DFT results

r2SCAN, from the optical spectrum run on SrHf3N4 (R-3m, #166) finished: conduction-electron plasma energy = 5.03 eV
r2SCAN, from the optical spectrum run on Fe5Co4 (I4/mmm, #139) finished: conduction-electron plasma energy = 6.83 eV